{"formula": "Ti9Mo3Al4", "sg": "Pm-3m", "xc": "DFT-r2SCAN", "average volume per atom [Å3/atom]": 16}
{"formula": "Zr2SnSb3", "sg": "P-4m2", "xc": "DFT-r2SCAN", "average volume per atom [Å3/atom]": 24}
{"formula": "MgAl2Se4", "sg": "R-3m", "xc": "DFT-HSE06", "calculated minimum direct band gap [eV]": 2.05, "calculated Eg^SOC [eV]": 1.90}
{"formula": "Al6TaV3O16", "sg": "P-1", "xc": "a learned potential, Reuss's bound at 300 K, on a structure that the potential relaxed and DFT didn't", "KR (300 K, MLIP) [GPa]": 232.2}
{"formula": "Cr2GeO5", "sg": "P-1", "xc": "DFT-r2SCAN", "magnetic moment per atom [Bohr magnetons per atom]": 0.0}
{"formula": "Mg2FeRuO6", "sg": "R3", "xc": "DFT-r2SCAN", "crystallographic density Dx [g/cc]": 4.84, "E_coh [eV per atom]": 5.13}
{"formula": "Ni2Fe10O15(SeO3)2", "sg": "R32", "xc": "r2SCAN+U+rVV10", "formation enthalpy [eV per atom]": -1.5}
{"formula": "MnZrO3", "sg": "Ibca", "xc": "r2SCAN+U", "calculated minimum direct band gap [eV]": 2.75}
{"formula": "SbAs", "sg": "R-3m", "xc": "rev-vdW-DF2", "average volume per atom [Å3/atom]": 28}
{"formula": "MgV2B6", "sg": "P6_3/mmc", "case": "(0001)-oriented surface", "xc": "DFT-PBEsol", "surface energy σ [J m⁻²]": 3.6}
{"formula": "YScVO4", "sg": "Pnma", "xc": "r2SCAN+U", "shear modulus μ [GPa]": 95, "Young's modulus E [GPa]": 241}
{"formula": "ScSn2Bi3", "sg": "P3m1", "xc": "r2SCAN+rVV10", "formation enthalpy [eV per atom]": -0.2}